According to HSE06, GaAl2N2P(11-20) surface (space group P3m1, trigonal) (10.0 Å film) has an ionization potential (IP) of 4.90 eV.
At the LDA level, an ultrathin sheet of InSiS3 (space group P-31m, trigonal) (1 layer) shows an ionization potential (IP) of 6.37 eV.
At the HSE06 level, a film, in (010) orientation, of PbS2 (about 10 Å thick, with Mn for the outermost Pb) shows an ionization potential (IP) of 5.09 eV.
According to HSE06, ordered PbSe0.4Te0.6(100) surface (space group I4/mmm, tetragonal) (4.5 Å film) has an ionization potential (IP) of 5.07 eV.
According to LDA, an ultrathin sheet of Sb6S2Se2Te5 (space group C2/m, monoclinic) (1 layer) has an ionization potential (IP) of 5.28 eV.
At the MS-PBEl level, the (010) surface of MgCdHgS3 (space group Imm2) (4.1 Å film) shows an ionization potential (IP) of 5.84 eV.
At the LDA level, ScCuSSe(100) surface (space group C2/m, monoclinic) (18.6 Å film) shows an ionization potential (IP) of 4.90 eV.
According to LDA, AlBNP(11-20) surface (space group P3m1, trigonal) (6.3 Å film) has an ionization potential (IP) of 5.45 eV.
According to sX-LDA, CdTe(001) surface (space group Pnma, orthorhombic) (15.3 Å film) has an ionization potential (IP) of 5.81 eV. When CdTe (phase not stated) is measured, the ionisation energy is 5.78 eV (photothreshold).
According to HSE06, ordered Cs0.2Rb0.8I(001) surface (space group Immm, orthorhombic) (13.0 Å film) has an ionization potential (IP) of 5.81 eV.
According to r2SCAN, RbMnVCl6(11-20) surface (space group P312, trigonal) (12.6 Å film) has an ionization potential (IP) of 6.33 eV.
According to r2SCAN, ScAgSe2(100) surface (space group P2_12_12_1, orthorhombic) (9.9 Å film) has an ionization potential (IP) of 5.49 eV.
At the PBEsol level, KMnF4(010) surface (space group P2_1/c, monoclinic) (7.7 Å film) shows an ionization potential (IP) of 5.23 eV.
According to MS1, the (0001) surface of hexagonal K3Bi (space group P63/mmc) (21.7 Å film) has an ionization potential (IP) of 2.37 eV.
According to r2SCAN+SOC, the (11-20) surface of Sc4C2SSe (space group P-6m2) (8.6 Å film) has an ionization potential (IP) of 4.36 eV.
According to r2SCAN, the (001) surface of MoSi2O6 (space group C2/c) (7.3 Å film) has an ionization potential (IP) of 6.34 eV.
According to r2SCAN, YAgSe2(001) surface (space group P2_12_12_1, orthorhombic) (13.6 Å film) has an ionization potential (IP) of 6.10 eV.
At the r2SCAN+D3(BJ) level, Ag2Zn2TeO6(010) surface (space group C2/m, monoclinic) (13.8 Å film) shows an ionization potential (IP) of 5.25 eV.
At the PBEsol level, the (010) surface of ScBi3O6 (space group P21/c) (9.2 Å film) shows an ionization potential (IP) of 5.37 eV.
According to PBEsol, Rb2CaSn2Se4(010) surface (space group C2/m, monoclinic) (8.3 Å film) has an ionization potential (IP) of 4.34 eV.
At the MS-B86bl level, an ultrathin sheet of Sb3AsS6 (remark: doubtful) shows an ionization potential (IP) of 5.31 eV.
According to LDA, an ultrathin sheet of CuBiSeTe has an ionization potential (IP) of 5.18 eV.
According to HISS, Na3CoO2(100) surface (space group P4_2/mnm, tetragonal) (4.6 Å film) has an ionization potential (IP) of 3.56 eV.
At the HSEsol level, RbMgMnCl6(100) surface (space group C2, monoclinic) (6.5 Å film) shows an ionization potential (IP) of 8.21 eV.